Computed values

Formula; Space group; System; Theory; Remark; E_vac − E_CBM [eV]
LaOBiS2; P4/nmm; sheet, 1 layer; PBE+D3; -; 4.34
Hg4ZnSeTe4; R3m; (11-20) surface, 9.0 Å film; r2SCAN; -; 4.18
BN; -; atomically thin sheet; r2SCANh; -; 0.68
BaTe; -; thin (110)-oriented layer, ca. 10 Å thick, outermost barium exchanged for calcium; HSE06@PBE; -; 2.67
HfSe2; P21/c; (0 0 1) slab, 6.5 Å thick film; r2SCAN; -; 4.88
chalcopyrite SnZnAs2; -; (1 1 0) slab, 4.1 Å thick film; SCAN; -; 4.27
AlGa2InAs4; R3m; (11-20) slab, 10.3 Å thick film; AM05; -; 3.97
Mo3WS8; Pm; atomically thin sheet, 1L; HSE06@PBE; -; 3.64
BiSbSe3; -; atomically thin sheet; LAK; -; 4.70
Sb2OTe2; C2/m; atomically thin sheet, 1L; HSEsol; -; 3.67
BiSbSeTe2; R3m; atomically thin sheet, 2 ML; PBE+D3(BJ); doubtful; 4.41
SiH; P-3m1; atomically thin sheet, 1L; r2SCAN+D3(BJ); -; 2.83